{"compound": "AbA/BcB/CaC-stacked 3-layer MoSe₂", "system": "notation starts at the bottom, capitals mark anions, charge added by symmetric dual gating, carriers thermalized at 300 K, structure kept fixed", "method": "rev-vdW-DF2 with spin-orbit coupling", "remark": "not checked against measurements; rough if the carriers fill a light pocket", "Fermi level (VBM set to zero) when doped with 3×10¹³ holes per square centimetre [meV]": -60, "Fermi level (VBM set to zero) when doped with 1×10¹³ holes per square centimetre [meV]": -7, "Fermi level (VBM set to zero) when doped with 0.3×10¹³ holes per square centimetre [meV]": 33, "EF relative to the CBM (ns = 0.3×10¹³ cm⁻²) [meV]": -62, "EF relative to the CBM (ns = 1×10¹³ cm⁻²) [meV]": -28, "EF relative to the CBM (ns = 3×10¹³ cm⁻²) [meV]": 7}